LiGaBr4 in #82 was studied in r2SCAN, where its volumetric mass density equals 3.42 g/cm³, its energy relative to the most stable decomposition products equals -35 meV per atom and its energy of cohesion equals 2.86 eV/atom.

Within r2SCAN+rVV10, RuW2Se4 in #2 is found to have a volumetric mass density of 8.79 g/cm³, an energy relative to the most stable decomposition products of -3 meV per atom and an energy of cohesion of 5.43 eV/atom.